First-principles data

r²SCAN run on monoclinic HfO2 [P21/c], vacancy of O, in its lowest form at each charge (remark: not checked against measurements) finished: P_min (q = +2, EF at VBM), lowest principal value of the elastic dipole tensor Pij (P > 0 for expansion) = -5.3 eV, middle principal elastic dipole moment at charge +2, Fermi level at VBM (sign convention: positive expands the crystal) = 2.1 eV, elastic dipole tensor, max. principal value (q = +2, EF at VBM, > 0 for expansion) = 5.1 eV
r²SCAN run on 4H-silicon carbide, C-site Be, most stable geometry for each charge state (remark: the same atoms are lower as another defect; not checked against measurements) finished: P_min (q = -2, EF at VBM), lowest principal value of the elastic dipole tensor Pij (P > 0 for expansion) = 12.8 eV, middle principal elastic dipole moment at charge -2, Fermi level at VBM (sign convention: positive expands the crystal) = 12.8 eV, elastic dipole tensor, max. principal value (q = -2, EF at VBM, > 0 for expansion) = 20.7 eV
DD-r2SCAN run on monoclinic gallium oxide, O-site C, most stable geometry for each charge state (remark: not checked against measurements) finished: lowest eigenvalue of the elastic dipole tensor in charge state 0 (positive for lattice expansion) = -5.1 eV, second-largest principal component of the elastic dipole tensor for charge state 0 (positive if the defect expands the lattice) = 10.6 eV, elastic dipole tensor, max. principal value (q = 0, > 0 for expansion) = 12.1 eV
DD-r2SCAN run on wurtzite aluminum nitride, pair made of Al-site Mg and the Al vacancy, most stable geometry for each charge state (remark: the spin is unsure; not checked against measurements) finished: lowest eigenvalue of the elastic dipole tensor in charge state 0 (positive for lattice expansion) = 12.0 eV, second-largest principal component of the elastic dipole tensor for charge state 0 (positive if the defect expands the lattice) = 16.0 eV, elastic dipole tensor, max. principal value (q = 0, > 0 for expansion) = 16.0 eV
HSE run on hexagonal gallium nitride, interstitial S, at the global minimum of its migration energy profile (remark: a rival form or path lies close; not checked against measurements) finished: lowest eigenvalue of the elastic dipole tensor in charge state 0 (positive for lattice expansion) = 19.1 eV, second-largest principal component of the elastic dipole tensor for charge state 0 (positive if the defect expands the lattice) = 23.9 eV, elastic dipole tensor, max. principal value (q = 0, > 0 for expansion) = 32.4 eV
r²SCAN run on monoclinic zirconia, pair made of O-site F and interstitial F, most stable geometry for each charge state (remark: the supercell may bias an open shell's anisotropy; not checked against measurements) finished: P_min (q = -1, EF at VBM), lowest principal value of the elastic dipole tensor Pij (P > 0 for expansion) = 1.0 eV, middle principal elastic dipole moment at charge -1, Fermi level at VBM (sign convention: positive expands the crystal) = 3.2 eV, elastic dipole tensor, max. principal value (q = -1, EF at VBM, > 0 for expansion) = 5.5 eV
DD-r2SCAN run on InGaZnO4 [P2/m], vacancy of Ga next to a vacancy of O, with its cations ordered, in its lowest form at each charge (remark: the supercell may bias an open shell's anisotropy; not checked against measurements) finished: lowest eigenvalue of the elastic dipole tensor in charge state 0 (positive for lattice expansion) = 1.9 eV, second-largest principal component of the elastic dipole tensor for charge state 0 (positive if the defect expands the lattice) = 6.4 eV, elastic dipole tensor, max. principal value (q = 0, > 0 for expansion) = 7.6 eV